DFT results

In(OH)2(H2O)-NH2 + H2O2 reaction in water (In–N bond oxidation, cluster model of InN), 3 additional explicit water molecules, 1 M etchant, stepwise oxidation
functional: r2SCAN-D4/SMD//B3LYP-D4
remark: this method missed its lab check; includes the metal's uptake of water; the metal may hold too few waters
free energy of the pre-reaction complex with respect to the isolated reactants at 25 °C: -21.4 kJ/mol
Gibbs free energy of the first transition state (In-O bond formation) relative to the separated reactants at 25 °C: 12.1 kJ/mol
Gibbs free energy of the intermediate (bond intact, new non-water ligand on the metal) relative to the separated reactants at 25 °C: -24.3 kJ/mol
Gibbs energy of the second transition state relative to the separated reactants (In-O forms, N-O forms, In-N breaks and O-O breaks, 25 °C): 78.9 kJ/mol
ΔG of the product complex vs. separated reactants (25 °C): -93.6 kJ/mol

scission of the Si-N bond of Si(OH)3-N(SiH3)2 (a Si3N4 model cluster) by NH2O⁻ in aqueous solution, 3 added explicit waters, c(etchant) = 1 mol/L, along the associative path
functional: LC-ωPBE-D3(BJ)/SMD//B3LYP-D4
remark: this method missed its lab check
free energy of the pre-reaction complex with respect to the isolated reactants at 25 °C: -28.2 kJ/mol
Gibbs free energy of the first transition state (Si-O bond formation) relative to the separated reactants at 25 °C: 19.0 kJ/mol
G_rel of the intermediate (adduct, 25 °C, separated reactants as reference): -5.6 kJ/mol
Gibbs energy of the Si–N cleavage transition state (TS2) at 25 °C measured from the reactants at infinite separation: 51.9 kJ/mol
ΔG of the product complex vs. separated reactants (25 °C): -32.0 kJ/mol

aqueous-phase Si–C bond cleavage by H2O in a Si(OH)F2-CH3 cluster model of low-k organosilicate glass, in neat water with 3 additional explicit waters, associative route
functional: DLPNO-CCSD(T)/CBS//B3LYP-D4 plus ωB97M-V/SMD solvation
remark: this method missed its lab check
free energy of the pre-reaction complex with respect to the isolated reactants at 25 °C: 19.2 kJ/mol
Gibbs free energy of the first transition state (Si-O bond formation) relative to the separated reactants at 25 °C: 45.0 kJ/mol
G_rel of the intermediate (adduct, 25 °C, separated reactants as reference): 44.0 kJ/mol
relative Gibbs energy of TS2 at 25 °C (Si-C cleavage and 2 H transfers, separated reactants = 0): 177.2 kJ/mol
ΔG of the product complex vs. separated reactants (25 °C): -75.1 kJ/mol

the aqueous cleavage of the Si-N bond of Si(OPO(OH)2)(OH)2-NHSiH3 (a cluster model of nitride in phosphoric acid) by water (helped by H3PO4), 3 further explicit waters, etchant at 1 mol/L, associative path
functional: ωB97M-V/SMD//B3LYP-D4
remark: this method missed its lab check
free energy of the pre-reaction complex with respect to the isolated reactants at 25 °C: 0.6 kJ/mol
Gibbs free energy of the first transition state (Si-O bond formation) relative to the separated reactants at 25 °C: 16.8 kJ/mol
relative Gibbs energy of intermediate 1 (adduct, 25 °C, separated reactants = 0): -2.4 kJ/mol
ΔG(separated reactants → adduct Int2) at 25 °C: -4.2 kJ/mol
ΔG‡ for Si-N bond cleavage via TS3 measured from the separated reactants at 25 °C: 3.5 kJ/mol
ΔG of the product complex vs. separated reactants (25 °C): -65.2 kJ/mol

the aqueous cleavage of the Si-Si bond of Si(SiH3)2(OH)-SiH3 (a cluster model of silicon) by HCl, 3 further explicit waters, etchant at 1 mol/L, its parts already together, direct path with no adduct
functional: DLPNO-CCSD(T)/CBS//B3LYP-D4 plus ωB97M-V/SMD solvation
remark: this method missed its lab check
free energy of the pre-reaction complex with respect to the isolated reactants at 25 °C: 12.8 kJ/mol
relative free energy of the TS (Si-Cl formation, Si-Si cleavage and 2 H transfers, separated reactants = 0, 25 °C): 128.6 kJ/mol
ΔG of the product complex vs. separated reactants (25 °C): -56.4 kJ/mol

Si–N bond-breaking reaction between OH⁻ and Si(OH)2-NH in the Si3N4 model ring Si(OH)2NH(SiH2NH) under aqueous conditions, 3 added explicit waters, c(etchant) = 1 mol/L, along the associative path
functional: PBE0-D3(BJ)/SMD//B3LYP-D4
remark: this method missed its lab check
free energy of the pre-reaction complex with respect to the isolated reactants at 25 °C: -4.4 kJ/mol
Gibbs free energy of the first transition state (Si-O bond formation) relative to the separated reactants at 25 °C: 42.4 kJ/mol
G_rel of the intermediate (adduct, 25 °C, separated reactants as reference): -1.7 kJ/mol
ΔG of the product complex vs. separated reactants (25 °C): -104.8 kJ/mol

aqueous-phase scission of the Si-O linkage by HF in the Si(CH3)(OH)2-OSi(OH)3 cluster representing a low-κ SiCOH dielectric, 3 added explicit waters, c(etchant) = 1 mol/L, along the associative path
functional: ωB97M-V/SMD//B3LYP-D4
remark: this method missed its lab check
free energy of the pre-reaction complex with respect to the isolated reactants at 25 °C: 17.9 kJ/mol
Gibbs free energy of the first transition state (Si-F bond formation) relative to the separated reactants at 25 °C: 75.2 kJ/mol
G_rel of the intermediate (adduct, 25 °C, separated reactants as reference): 53.7 kJ/mol
free-energy change from the separated reactants to the second transition state (Si–O bond scission accompanied by hydrogen transfer) at 25 °C: 55.8 kJ/mol
ΔG of the product complex vs. separated reactants (25 °C): 6.7 kJ/mol

Si-Cl cleavage by OH⁻(aq) in Si(OH)3-Cl, 3 more waters included explicitly, 1 mol dm⁻³ etchant, proceeds directly with no adduct
functional: LC-ωPBE-D3(BJ)/SMD//B3LYP-D4
remark: this method missed its lab check
free energy of the pre-reaction complex with respect to the isolated reactants at 25 °C: -23.1 kJ/mol
transition-state free energy at 25 °C for silicon–oxygen bond formation, silicon–chlorine bond cleavage and 2 hydrogen transfers, referenced to infinitely separated reactants: 16.3 kJ/mol
ΔG of the product complex vs. separated reactants (25 °C): -108.4 kJ/mol

acidic hydrolysis of SiH3-Cl with H3O⁺ in aqueous solution (Si–Cl bond scission), 3 added explicit waters, c(etchant) = 1 mol/L, along the associative path
functional: DLPNO-CCSD(T)/CBS//B3LYP-D4 plus ωB97M-V/SMD solvation
remark: this method missed its lab check; probably too high, as the hydronium must stay beside the bond
free energy of the pre-reaction complex with respect to the isolated reactants at 25 °C: 35.7 kJ/mol
G_rel of the intermediate (adduct, 25 °C, separated reactants as reference): 55.4 kJ/mol
free-energy change from the separated reactants to the second transition state (Si–Cl bond scission accompanied by hydrogen transfer) at 25 °C: 73.0 kJ/mol
ΔG of the product complex vs. separated reactants (25 °C): 52.0 kJ/mol

aqueous cleavage of the Si-H bond of SiH-H on an edge of a ten-atom cage cut from silicon and capped with H, as on a (100) face (a cluster model of silicon) by HF2⁻, 3 added explicit waters, c(etchant) = 1 mol/L, along the associative path
functional: ωB97M-V/SMD//B3LYP-D4
remark: this method missed its lab check
free energy of the pre-reaction complex with respect to the isolated reactants at 25 °C: 30.1 kJ/mol
G_rel of the intermediate (adduct, 25 °C, separated reactants as reference): 53.8 kJ/mol
free energy of the Si–H cleavage/H-transfer transition state TS2 at 25 °C relative to the reactants at infinite separation: 81.4 kJ/mol
ΔG of the product complex vs. separated reactants (25 °C): -49.2 kJ/mol

aqueous Si-C bond breaking with water as the reactant (Si(OH)3-CH(SiH3)2 cluster for SiC or SiCO), in neat water with 3 additional explicit waters, associative route
functional: ωB97M-V/SMD//B3LYP-D4
remark: this method missed its lab check
free energy of the pre-reaction complex with respect to the isolated reactants at 25 °C: 10.3 kJ/mol
G_rel of the intermediate (adduct, 25 °C, separated reactants as reference): 107.3 kJ/mol
relative Gibbs energy of TS2 at 25 °C (Si-C cleavage and 3 H transfers, separated reactants = 0): 152.9 kJ/mol
ΔG of the product complex vs. separated reactants (25 °C): -65.5 kJ/mol

aqueous cleavage of the Hf-O bond of Hf(OH)3-OZr(OH)3 (a cluster model of doped or mixed HfO2) by HF with H3O⁺, 1 M pre-complexed etchant, +3 explicit H2O, new metal-ligand bond forms first
functional: ωB97M-V/C-PCM//B3LYP-D4
remark: this method missed its lab check; includes the metal's uptake of water; the metal may hold too few waters; forms with a further bridge, which can be much lower, were left out
free energy of the pre-reaction complex with respect to the isolated reactants at 25 °C: -154.7 kJ/mol
Gibbs free energy of the first transition state (Hf-F bond formation) relative to the separated reactants at 25 °C: -146.7 kJ/mol
Gibbs free energy at 25 °C of intermediate Int1 (after the metal binds a new ligand other than water, before bond cleavage) referenced to the infinitely separated reactants: -237.1 kJ/mol
ΔG‡ of TS2 (2 H transfers) measured from the separated reactants at 25 °C: -159.4 kJ/mol
second-intermediate free energy referenced to the free reactants (bond not yet broken, entering group other than water bonded to the metal, 25 °C): -245.6 kJ/mol
ΔG‡ for Hf-O bond cleavage via TS3 measured from the separated reactants at 25 °C: -156.2 kJ/mol

aqueous cleavage of the Si-H bond of Si(OSiH3)3-H (a cluster model of silicon's native oxide) by HF with acetic acid, associative reaction path, 1 M etchant as a preformed complex, 3 added explicit waters
functional: ωB97M-V/C-PCM//B3LYP-D4
remark: this method missed its lab check
free energy of the pre-reaction complex with respect to the isolated reactants at 25 °C: 44.7 kJ/mol
Gibbs free energy of the first transition state (Si-F bond formation) relative to the separated reactants at 25 °C: 71.2 kJ/mol
G_rel of the intermediate (adduct, 25 °C, separated reactants as reference): 59.0 kJ/mol
free energy of the Si–H cleavage/H-transfer transition state TS2 at 25 °C relative to the reactants at infinite separation: 94.1 kJ/mol
ΔG of the product complex vs. separated reactants (25 °C): -64.9 kJ/mol

splitting of the Si–N linkage of Si(OH)3-N(SiH3)2 (a molecular model of silicon nitride) by a pair of HF molecules in aqueous media, associative reaction path, 1 M etchant as a preformed complex, 3 added explicit waters
functional: ωB97M-V/SMD//B3LYP-D4
remark: this method missed its lab check
free energy of the pre-reaction complex with respect to the isolated reactants at 25 °C: 30.1 kJ/mol
Gibbs free energy of the first transition state (Si-F bond formation) relative to the separated reactants at 25 °C: 62.8 kJ/mol
relative Gibbs energy of intermediate 1 (adduct, 25 °C, separated reactants = 0): 38.7 kJ/mol
ΔG(separated reactants → adduct Int2) at 25 °C: 23.7 kJ/mol
Gibbs free energy of TS3 (H transfer) relative to the separated reactants at 25 °C: 53.2 kJ/mol
ΔG(separated reactants → adduct IM3) at 25 °C: 39.6 kJ/mol

aqueous cleavage of the Ge-H bond of GeH(GeH3)2-H (a cluster model of germanium) by acid hydrolysis with H3O⁺, 3 more waters included explicitly, 1 mol dm⁻³ etchant, proceeds directly with no adduct
functional: ωB97M-V/C-PCM//B3LYP-D4
remark: this method missed its lab check
free energy of the pre-reaction complex with respect to the isolated reactants at 25 °C: 57.8 kJ/mol
free energy barrier measured from the isolated reactants at 25 °C for forming Ge–O and breaking Ge–H with 2 H transfers: 148.2 kJ/mol
ΔG of the product complex vs. separated reactants (25 °C): 45.3 kJ/mol

aqueous Hf-O scission with OH⁻ as the etching species (Hf(OH)3-OHf(OH)3 cluster for HfO2), 4 more waters included explicitly, 1 mol dm⁻³ etchant, proceeds by hydrolysis
functional: r2SCAN-D4/SMD//B3LYP-D4
remark: this method missed its lab check; includes the metal's uptake of water; the metal may hold too few waters; forms with a further bridge, which can be much lower, were left out
free energy of the pre-reaction complex with respect to the isolated reactants at 25 °C: -107.5 kJ/mol
free energy barrier to Hf–O bond breaking measured from the isolated reactants at 25 °C: -62.2 kJ/mol
ΔG of the product complex vs. separated reactants (25 °C): -91.7 kJ/mol

Ge–Si bond oxidation in GeH3-SiH3 (SiGe model cluster) by aqueous HO2⁻, 3 additional explicit water molecules, 1 M etchant, stepwise oxidation
functional: PBE0-D3(BJ)/SMD//B3LYP-D4
remark: this method missed its lab check
free energy of the pre-reaction complex with respect to the isolated reactants at 25 °C: 30.1 kJ/mol
Gibbs free energy of the first transition state (Si-O bond formation) relative to the separated reactants at 25 °C: 32.9 kJ/mol
ΔG (separated reactants → intermediate, bond uncleaved, T = 25 °C): 17.9 kJ/mol
Gibbs energy of the second transition state relative to the separated reactants (Ge-O forms, Ge-Si breaks, O-O breaks and H transfer, 25 °C): 40.8 kJ/mol
ΔG of the product complex vs. separated reactants (25 °C): -406.5 kJ/mol

aqueous cleavage of the P-O bond of PO(OH)2-OPO(OH)2 (a cluster model of phosphosilicate glass) by water (helped by H3PO4), 3 more waters included explicitly, 1 mol dm⁻³ etchant, proceeds directly with no adduct
functional: LC-ωPBE-D3(BJ)/SMD//B3LYP-D4
remark: this method missed its lab check
free energy of the pre-reaction complex with respect to the isolated reactants at 25 °C: -45.2 kJ/mol
ΔG‡ relative to separated reactants (P-O forming, P-O breaking, 2 H transfers, 25 °C): 82.1 kJ/mol
ΔG of the product complex vs. separated reactants (25 °C): -68.8 kJ/mol

the aqueous cleavage of the Si-Si bond of Si(OH)F2-SiH3 (a cluster model of silicon) by HF, 3 further explicit waters, etchant at 1 mol/L, associative path
functional: ωB97M-V/C-PCM//B3LYP-D4
remark: this method missed its lab check
free energy of the pre-reaction complex with respect to the isolated reactants at 25 °C: 25.4 kJ/mol
relative Gibbs free energy of TS1 (Si-F bond forming and 2 H transfers, 25 °C, separated reactants set to zero): 39.7 kJ/mol
relative Gibbs energy of intermediate 1 (adduct, 25 °C, separated reactants = 0): 29.5 kJ/mol
Gibbs energy change from the separated reactants to transition state 2 (Si–Si bond scission) at 25 °C: 111.0 kJ/mol
relative free energy of the bond-cleaved second intermediate bearing a new group on its center (25 °C, sum of isolated reactants set to zero): 88.3 kJ/mol
relative free energy of TS3 (3 H transfers, 25 °C, isolated reactants = 0): 88.7 kJ/mol

aqueous cleavage of the Si-O bond of Si(OH)2-O in the ring Si(OH)2O(SiH2O) (a cluster model of strained SiO2) by water, in neat water with 3 additional explicit waters, associative route
functional: DLPNO-CCSD(T)/CBS//B3LYP-D4 plus ωB97M-V/SMD solvation
remark: this method missed its lab check
free energy of the pre-reaction complex with respect to the isolated reactants at 25 °C: 11.4 kJ/mol
Gibbs free energy of the first transition state (Si-O bond formation) relative to the separated reactants at 25 °C: 24.5 kJ/mol
relative Gibbs energy of intermediate 1 (adduct, 25 °C, separated reactants = 0): 7.3 kJ/mol
ΔG(separated reactants → adduct Int2) at 25 °C: 27.7 kJ/mol
ΔG‡ for Si-O bond cleavage via TS3 measured from the separated reactants at 25 °C: 39.9 kJ/mol
ΔG of the product complex vs. separated reactants (25 °C): -87.2 kJ/mol

the aqueous cleavage of the Sn-O bond of Sn(OH)2F-OSn(OH)3 (a cluster model of SnO2) by HF with H3O⁺, 3 further explicit waters, etchant at 1 mol/L, its parts already together, a path on which the metal first binds the new group
functional: ωB97M-V/SMD//B3LYP-D4
remark: this method missed its lab check; includes the metal's uptake of water; the metal may hold too few waters; forms with a further bridge, which can be much lower, were left out
free energy of the pre-reaction complex with respect to the isolated reactants at 25 °C: -105.0 kJ/mol
Gibbs free energy at 25 °C of intermediate Int1 (after the metal binds a new ligand other than water, before bond cleavage) referenced to the infinitely separated reactants: -164.9 kJ/mol
second-intermediate free energy referenced to the free reactants (bond not yet broken, entering group other than water bonded to the metal, 25 °C): -103.6 kJ/mol
ΔG‡ for Sn-O bond cleavage via TS3 measured from the separated reactants at 25 °C: -99.2 kJ/mol
ΔG of the product complex vs. separated reactants (25 °C): -145.0 kJ/mol

Si-Si scission by NH2O⁻(aq) (Si model cluster: SiH2(SiH3)-SiH3), 3 added explicit waters, c(etchant) = 1 mol/L, along the associative path
functional: DLPNO-CCSD(T)/CBS//B3LYP-D4 plus ωB97M-V/SMD solvation
remark: this method missed its lab check
free energy of the pre-reaction complex with respect to the isolated reactants at 25 °C: 26.2 kJ/mol
Gibbs free energy of the first transition state (Si-O bond formation) relative to the separated reactants at 25 °C: 28.4 kJ/mol
relative Gibbs energy of intermediate 1 (adduct, 25 °C, separated reactants = 0): 12.7 kJ/mol
Gibbs energy change from the separated reactants to transition state 2 (Si–Si bond scission) at 25 °C: 47.0 kJ/mol
relative free energy of the bond-cleaved second intermediate bearing a new group on its center (25 °C, sum of isolated reactants set to zero): 48.0 kJ/mol
Gibbs free energy of TS3 (H transfer) relative to the separated reactants at 25 °C: 73.2 kJ/mol

aqueous hydrolysis of the silicon–nitrogen bond by H2O in silicon nitride modeled as the Si(NH2)2(OH)-N(SiH3)2 cluster, in neat water with 3 additional explicit waters, associative route
functional: DLPNO-CCSD(T)/CBS//B3LYP-D4 plus ωB97M-V/SMD solvation
remark: this method missed its lab check
free energy of the pre-reaction complex with respect to the isolated reactants at 25 °C: 16.2 kJ/mol
relative Gibbs free energy of TS1 (Si-O bond forming and 2 H transfers, 25 °C, separated reactants set to zero): 71.2 kJ/mol
G_rel of the intermediate (adduct, 25 °C, separated reactants as reference): 10.7 kJ/mol
Gibbs energy change from the separated reactants to transition state 2 (Si–N bond scission accompanied by 2 hydrogen transfers) at 25 °C: 67.4 kJ/mol
ΔG of the product complex vs. separated reactants (25 °C): -36.0 kJ/mol

attack of aqueous F⁻, accompanied by NH4⁺, on SiO2 (modeled by the Si(OH)F2-OSiH3 cluster) with rupture of the Si–O bond, associative reaction path, 1 M etchant as a preformed complex, 3 added explicit waters
functional: ωB97M-V/C-PCM//B3LYP-D4
remark: this method missed its lab check
free energy of the pre-reaction complex with respect to the isolated reactants at 25 °C: 9.0 kJ/mol
Gibbs free energy of the first transition state (Si-F bond formation) relative to the separated reactants at 25 °C: 17.4 kJ/mol
relative Gibbs energy of intermediate 1 (adduct, 25 °C, separated reactants = 0): -12.9 kJ/mol
relative free energy of TS2 at 25 °C (Si-O bond formation, separated reactants taken as zero): 17.1 kJ/mol
ΔG(separated reactants → adduct Int2) at 25 °C: 11.0 kJ/mol
relative free energy of TS3 (3 H transfers, 25 °C, isolated reactants = 0): 55.3 kJ/mol